Calculated properties

## Ge₃(PO₄)F₃ (R3)
r2SCAN + SOC results
valence spin splitting: 4 meV
conduction spin splitting: 0.00 meV
conduction spin splitting coefficient α: 0.10 eV Å

## CsRb₂Ca₂Br₇ (I4/mmm)
r2SCAN+rVV10 results
electrons per atom (filled shells, Cs 5p): 6.0
band centre from the valence band top (filled shells, Cs 5p): -6.66 eV
electrons per atom (filled shells, Rb 4p): 6.0
band centre from the valence band top (filled shells, Rb 4p): -9.26 eV
electrons per atom (filled shells, Br 4p): 5.8
band centre from the valence band top (filled shells, Br 4p): -1.06 eV

## Li5TaO5 (C2/c)
DFT-r2SCAN results
nearest neighbours (Ta–O): 1.86 Å
nearest neighbours (Li–O): 1.90 Å

## KLiAgF₆ (C2)
r2SCAN shifted to the HSE06 gap results
refractive index at 589 nm (at 15° from c): 1.72
refractive index at 589 nm (along b): 1.84
refractive index at 589 nm (at 14° from a): 1.89

## Sc₂Cu₃Ga₅ (Cmc2₁)
DFT-r2SCAN results
resistivity times mean free path along worst axis: 50.1 ×10⁻¹⁶ Ω m²

## Ag₃SbBr₂Cl₆ (C2/m)
r2SCAN+rVV10 shifted to the HSE06 gap results
calculated onset above band gap: 0.06 eV
onset of direct absorption at 10 per μm: 1.28 eV
direct absorption at 589 nm: 1.3 per μm
efficiency of an ideal solar cell 0.5 μm thick by direct absorption: 30.3 %

## NaPbCrCl₆ (P3̄1c)
r2SCAN+U+rVV10 results
magnetisation: 0.15 T

## YScRu (P6̄2m)
DFT-r2SCAN results
volume: 21.5 Å³ per atom